formula & symmetry & case & method & result \\
\hline
rhombohedral AlInSc₂N₄ & R3̄m & - & GGA-PBEsol & calculated Eg^dir 2.024 eV \\
tetragonal AlCoCaSi₂ & I4̄m2 & - & HSE & cell volume per atom 16.1 Å^3/atom \\
tetragonal Pd₂YCa & P4/mmm & - & HSE & second-order elastic constant C13 36.74 GPa; second-order elastic constant C33 104.5 GPa; second-order elastic constant C44 22.02 GPa; Poisson's ratio (Voigt–Reuss–Hill average) 0.309; aggregate compressional wave velocity VP 3.901 km/s; isotropic aggregate VS 2.051 km/s \\
LiBaSrCuO4 & Pmmm & - & RPA@r²SCAN & formation energy from the elements -2.08 eV per atom \\
Sb4GaPAs4 & R3m & on the lattice of In4GaPAs4 & BEEF-vdW & N(E) within ~0.2 eV of EF 0.465 states/eV per atom \\
CoMo3 & Immm & +1% uniaxial strain along [001] & DFT-LDA & N(E) within ~0.2 eV of EF 1.248 states/eV per atom; ⟨vF⟩ 2.972 10⁵ m/s; spin polarization near the Fermi level -19.24 %; largest single-site spin moment (m_max) 0.957 Bohr magnetons \\
monoclinic AlNb & P2₁/m & - & r²SCAN+rVV10+SOC & formation energy from the elements -0.34 eV per atom \\
hexagonal InTi₃N₂ & P6₃/mmc & - & r²SCAN & calculated band gap 0.00 eV \\